Calculated properties

formula, symmetry, case, method, remark, result
"tetragonal (P42/nmc) HfO2 with Al on 12.5% of the cation sites, Ti on 6.25% of the cation sites and compensating vacancies on 3.12% of the O sites", -, "stress-free, one quasi-random Hf26Al4Ti2O62 cell", r2SCAN+rVV10, "the tetragonal cell is distorted, and is tetragonal only on average", average Bader charge of Al 2.58 e; average Bader charge of Hf 2.73 e; average Bader charge of Ti 2.34 e; average Bader charge of O -1.39 e
low-density a-InGaZnO4 model with ρ = 4.75 g·cm⁻³, -, "Ga atom (bonded to 4 O; 3.84 Å from the defect) at an O vacancy holding one H (charge -1; as H on metal; the missing O was bonded to 3 In; nearest metals In at 2.0 Å, In at 2.2 Å, In at 2.3 Å, Ga at 3.2 Å and Zn at 3.6 Å)", HSE06 on r2SCAN geometries, "such values missed their lab check; a learned potential made the glass; it may ionize in a larger cell; metals trap two of the electrons, and in HSE06 such forms are almost never as stable as charge +1", ⁷¹Ga QCC (C_Q) -23.8 MHz
gaseous c-C4F8⁻, -, "doublet, anion of: octafluorocyclobutane", ωB97X-D3(BJ), -, Hirshfeld charge on each F atom -0.14 e; Hirshfeld charge on each C atom 0.03 e; Hirshfeld N_α − N_β for each F atom 0.06; Hirshfeld N_α − N_β for each C atom 0.14
amorphous In-Ga oxide (In:Ga = 3:1), -, H on metal at an O vacancy holding two H (charge +2), HSE06 on r2SCAN geometries, "such values missed their lab check, which had only other elements; a learned potential made the glass; some sites include a lasting rearrangement of the glass", "²H nuclear quadrupole coupling constant C_Q (mean absolute value, 4 sites) 0.075 MHz; smallest ²H NMR quadrupolar coupling magnitude C_Q in a set of 4 sites 0.043 MHz; unsigned quadrupolar coupling C_Q of the ²H nucleus, greatest value among 4 sites 0.101 MHz; 1σ spread in the magnitude of C_Q(²H) across 4 sites 0.025 MHz"
4H-CSi, -, "hydrogen-vacancy pair (H_i–V_C), 4H polytype, charge -1, on the C site with 4 Si at 1.89 Å, atom: Si with 3 C at 1.90 to 1.99 Å and 1 Si at 2.61 Å, 1.7 Å from the defect", PBEsol ΔSCF on r2SCAN geometries, such values missed their lab check; the frozen core may make Si's shifts 10 to 20% too large, Si 2p binding energy shift with respect to the corresponding site in the pristine bulk -0.69 eV; Si 2p core-level binding energy shift relative to the average over Si sites in the perfect crystal -0.67 eV
the aqueous cleavage of the Al-N bond of [Al(OH)3-NH2]⁻ (a cluster model of AlN in an alkali) by H2O2 (keeping its O-O bond), -, "3 further explicit waters, etchant at 1 mol/L, a path on which the metal first binds the new group", ωB97M-V/SMD//B3LYP-D4, "this method missed its lab check; the change with temperature is unreliable; the metal has fewer neighbors than in many solids, so may react far more easily than its film; the metal may hold too few waters; ωB97M-V's barriers on metals are below measured ones", largest free energy barrier at 80 °C measured from the reactants or any preceding minimum 42.5 kJ/mol; decadic logarithm of the Eyring–Polanyi rate per bond in s⁻¹ at 80 °C with etchant at 1 mol dm⁻³ 6.6
a-In-Zn-O (cation ratio In:Zn = 5:1), -, "O atom (neighbours In at 2.15 Å (which has 5 O), In at 2.19 Å (5 O), In at 2.23 Å (5 O), In at 2.62 Å (5 O); 1.94 Å from the defect) at an O vacancy (charge 0; the missing O was bonded to 4 In; nearest metals In at 2.0 Å, In at 2.1 Å, In at 2.3 Å, In at 2.4 Å and In at 3.5 Å)", LAK on r2SCAN geometries, such values missed their lab check; a learned potential made the glass; it may ionize in a larger cell, C_Q (e²qQ/h) of ¹⁷O -4.01 MHz; EFG asymmetry parameter η 0.79
C + Cu system (two neutral atoms in free space), -, "lowest electronic state found, relative to the separate atoms", scalar-relativistic r2SCAN, not checked against measurements, E_int at R = 0.9 Å 33.40 eV; E_int at R = 1 Å 19.13 eV; E_int at R = 1.1 Å 10.27 eV; E_int at R = 1.2 Å 4.689 eV; E_int at R = 1.3 Å 1.232 eV; E_int at R = 1.4 Å -0.830 eV
tBuOH adsorbed on α-cristobalite SiO2(101) with 4.9 single silanols per nm², -, "coverage 0.61 per nm², intact", RPBE-D3//r2SCAN+rVV10, the same calculation in r2SCAN+rVV10 missed its lab check, "adsorption energy, defined as E(adsorbate/surface) − E(surface) − E(free adsorbate) -0.82 eV"
F-43m InAs containing 6.6×10²⁰ cm⁻³ of Te_As defects (3.7% of As sites), -, "periodic array of neutral dopants, at the undoped r2SCAN+rVV10 lattice, no spin-orbit coupling", TASK on r2SCAN geometries, not checked against measurements; the sampled k-points may miss some valleys, E_F − E_C (undoped host with the same number of electrons in jellium) 1.288 eV
reaction Mo(PhMe)2(g) + 14 HCOOH(g) → Mo(s) + 28 CO(g) + 22 H2(g), -, -, CCSD(T) with measured sublimation enthalpies, -, ΔH(298 K) of reaction 19.55 eV
Si2Ti, "Fddd, orthorhombic", interstitial lithium, optB86b-vdW on r2SCAN geometries, not checked against measurements, Li defect formation energy (reference: elemental bulk Li) 2.33 eV
a-In–Ga–Zn–O with cation ratio In:Ga:Zn = 3:1:2, -, "O atom (bonded to 2 In and 2 Zn; to 1 In, 1 Ga and 2 Zn without the defect; 3.48 Å from the defect) at interstitial H (charge -1; as a hydroxyl; nearest metals In at 2.6 Å, In at 2.6 Å, Ga at 2.7 Å, Zn at 2.8 Å and In at 3.1 Å)", r2SCAN meta-GGA, "such values missed their lab check; a learned potential made the glass; it may ionize in a larger cell; metals trap two of the electrons, and in HSE06 such forms are almost never as stable as charge +1", C_Q (e²qQ/h) of ¹⁷O 3.18 MHz; EFG asymmetry parameter η 0.40
AlN in non-crystalline form, -, "one He atom, at one cell's lowest site, centred 2.09 Å from the nearest atom of the undisturbed glass, closest contact He to Al 2.13 Å", r2SCAN on r2SCAN+rVV10 geometries, not checked against measurements; a learned potential made the glass, energy of solution from the gas phase (negative if energetically favourable) 0.71 eV
gas-phase dissociative ionization e⁻ + ZnMe(NHMe) → Zn(NHMe) + CH3⁺ + 2 e⁻, -, -, r2SCAN-D4//ωB97X-D3(BJ), not checked against measurements, thermochemical threshold at 0 K 13.16 eV
antipolar orthorhombic (Pbca) Hf0.5Zr0.5O2 doped with 6.25 cat.% Ge, -, "clamped to the polar phase's (111) plane at +1% biaxial strain, in its own lowest orientation, one quasi-random Hf15Zr15Ge2O64 cell", DFT (PBEsol), not checked against measurements, "shortest edge length of the pseudo-cubic unit cell 5.019 Å; pseudocubic lattice parameter b_pc, with a_pc ≤ b_pc ≤ c_pc 5.072 Å; length of the longest pseudocubic cell edge 5.240 Å"
"Sc/Nb co-substituted HfO2 (monoclinic, P21/c) with cation fractions of 3.12% and 3.12%, respectively", -, "stress-free, one quasi-random Hf30ScNbO64 cell", HSE06 hybrid DFT, not checked against measurements, calculated VBM–CBM gap (counting any defect levels) 4.59 eV
single Pt atom on freestanding 1H-WSe2 monolayer with two adjacent Se column vacancies (four Se atoms missing), -, -, rev-vdW-DF2 on r2SCAN+rVV10 geometries, the same calculation in r2SCAN+rVV10 missed its lab check, "E_b at the lowest-energy site, relative to the free atom (positive = bound) 5.64 eV; E_TS (through-sheet penetration, free atom = 0) -4.82 eV; ΔE at the most stable site, relative to an adatom on the defect-free sheet -2.97 eV; transition-state energy of through-layer migration, adatom on the pristine layer as reference -2.16 eV"
Al2Sc, "Fd-3m, cubic", "single Sc self-diffusion hop by the vacancy mechanism, 3.27 Å jump with fractional vector 0.25, 0.25, 0.25", DFT (PBEsol), not checked against measurements, migration energy E_m 0.90 eV
AlMe3 adsorbed on bare monoclinic HfO2(001), -, "coverage 0.95 per nm², intact", RPBE-D3//r2SCAN+rVV10, "not checked against measurements; counts from the monomer, though the vapour can be largely dimers; the surface is metastable, as it has a lower form; at best metastable, as a reacted form is lower in r2SCAN+rVV10", "adsorption energy, defined as E(adsorbate/surface) − E(surface) − E(free adsorbate) -1.86 eV"
SiO2 on (110) silicon, -, Si atom (bonded to 4 Si at 2.33 to 2.38 Å; 3.8 Å from the defect's centre; 8.5 Å into the Si from the interface) at a Si vacancy (charge -1; spin moment 1 μB; 6.7 Å into the Si from the interface) in a stack, HSE06 ΔSCF, atoms' shifts narrowly missed their lab check; one small model of the interface; the mean of any spin-split line; the frozen core made Si's shifts 12% too large in test molecules, defect-induced shift in the Si 2p binding energy of the same atom -0.45 eV
an isolated pair of neutral P and In atoms, -, "lowest electronic state found, classical scattering by the repulsive part of the potential, by centre-of-mass energy", scalar-relativistic MP2, not checked against measurements, σ_MT(E = 100 eV) 3.85 Å²; σ_MT(E = 300 eV) 2.37 Å²; σ_MT(E = 1000 eV) 1.25 Å²; σ_MT(E = 3000 eV) 0.600 Å²
Ni, Fm-3m, "interstitial He, ferromagnetic, most stable site, He next to 4 Ni", RPBE, -, nearest He–Ni separation 1.79 Å; distance from He to the nearest ideal Ni lattice site 1.54 Å
surface reaction TiHI3* → TiI3* + H* on the Al-terminated γ-TiAl(110) surface, -, -, RPBE//rev-vdW-DF2, -, transition-state energy relative to the adsorbed reactant 0.25 eV
amorphous Si3N4 with 4.3 NH2 and 4.3 NH per 100 Å² of surface, -, "reaction nPrCOOH → C4H7O2* + H* (by O-H scission, opening one of the surface's Si-N bonds; nPrCOOH = butanoic acid), 1.16 nm² cell, gas at 10 Pa", transition-state theory on HSE06-D3(BJ)//r2SCAN+rVV10, r2SCAN+rVV10 missed its lab check on sticking probabilities; its edge-sharing tetrahedra may be unusually reactive; one patch of a glass that a learned potential made; the slab has a lower form; with estimated vibrations, log10[k(250 °C)/s⁻¹] for the adsorbed precursor state reacting 8.3
diamond cubic Si, "Fd-3m, cubic", "interstitial boron, charge -1, C1 but nearly Cs symmetry, local vibrational mode: the 2nd highest of 3, mainly a stretch of Si-B", r2SCAN meta-GGA, -, proportion of the vibrational mode's kinetic energy localised on the boron of the defect 0.66; fractional contribution to the mode kinetic energy from a Si neighbour 2.06 Å away from the B of the defect 0.14; fractional contribution to the mode kinetic energy from a Si neighbour 2.11 Å away from the B of the defect 0.07; fractional contribution to the mode kinetic energy from a Si neighbour 1.94 Å away from the B of the defect 0.06; angular deviation from ⟨111⟩ of the motion of the boron atom in the defect 19 degrees
gas-phase dissociation WEtF5⁻ → WEtF4 + F⁻, -, -, ωB97M-V//ωB97X-D3(BJ), not checked against measurements, ΔE of dissociation at 0 K 3.72 eV
aqueous cleavage of the Si-N bond of Si(NH2)2(OH)-NHSiH3 (a cluster model of silicon nitride) by acetic acid, -, "3 further explicit waters, etchant at 1 mol/L, associative path", r2SCAN-D4/SMD//B3LYP-D4, "this method missed its lab check; in ωB97M-V/SMD it lies below a neighboring minimum, so is no barrier from that side", "ΔG(TS3, H transfer) vs. separated reactants at 25 °C -21.4 kJ/mol"
interstitial O in a stack of amorphous HfO2 between TiN(111) electrodes with 5.2 more O per nm², -, "1.3 Å from the electrode's outer plane at interface 1, 8.6×10¹³ per cm²", DFT (PBEsol), one site in one model; the defect moves or rebonds away from this site; includes a wider rearrangement of the stack; the oxide holds a little charge at the Fermi level; only its sign was checked against measurements, change in the barrier to electrons at the gate electrode (positive when the effective work function goes up) 0.33 eV
gaseous SnF(NH2)2, -, name: diamidofluorotin, ωB97X-D3(BJ), -, Sn partial atomic charge (Hirshfeld) 0.55 e; F partial atomic charge (Hirshfeld) -0.32 e; minimum q_Hirshfeld among the NH₂ ligands -0.12 e; maximum amido ligand charge (Hirshfeld) -0.10 e; Sn Hirshfeld spin population 0.54; F Hirshfeld spin population 0.05
wet chemical oxidation of the Si-Si bond in silicon (cluster model Si(OH)3-SiH3) by aqueous ClO⁻, -, "3 further explicit waters, etchant at 1 mol/L, one-step oxidation", r2SCAN-D4/SMD//B3LYP-D4, this method missed its lab check; the change with temperature is unreliable, decadic logarithm of the Eyring–Polanyi rate per bond in s⁻¹ at 80 °C with etchant at 1 mol dm⁻³ 6.8
amorphous In-Ga-Zn oxide (In:Ga:Zn = 5:1:3), -, "In atom (bonded to 5 O and 1 H; to 5 O without the defect; 2.29 Å from the defect) at an O vacancy holding one H (charge +1; as H on metal; the missing O was bonded to 3 In and 1 Ga; nearest metals Ga at 1.8 Å, In at 2.2 Å, In at 2.3 Å, In at 2.3 Å and In at 3.4 Å)", r2SCAN meta-GGA, "such values missed their lab check, which had only other elements; a learned potential made the glass", nuclear quadrupole interaction constant C_Q(¹¹⁵In) -294 MHz; EFG asymmetry parameter η 0.22